Calculations on hexagonal TcTaSi (P-62m) (spin-orbit: if heavy) with Eliashberg theory (on r2SCAN's linear response, with PBEsol's spin-orbit correction) yield a superconducting critical temperature Tc from the isotropic Eliashberg equations of 15.8 K, a superconducting transition temperature from anisotropic Eliashberg theory in r2SCAN, including any correction for spin-orbit coupling of 18.2 K, an electron-phonon coupling strength of 1.17, a r2SCAN logarithmically averaged phonon energy ħω_log, with the spin-orbit coupling correction if any of 17.7 meV, a r2SCAN electronic specific heat coefficient γ, including any spin-orbit correction of 12.93 mJ/(mol K²) and a defect-free London length λL calculated with r2SCAN, including the spin-orbit correction if any of 108 nm.
Calculations on tetragonal In2La5Ba (P4/mmm) with isotropic Eliashberg theory in PBEsol yield a superconducting critical temperature Tc from the isotropic Eliashberg equations of 6.5 K.
With isotropic Eliashberg theory in r2SCAN, we obtain for rhombohedral NaC6 (R-3m) (spin-orbit: if heavy) a superconducting critical temperature Tc from the isotropic Eliashberg equations of 20.4 K.
Calculations on LiBeSc2Ti4N7 (R3m) with isotropic Eliashberg theory in r2SCAN yield a superconducting critical temperature Tc from the isotropic Eliashberg equations of 10.1 K.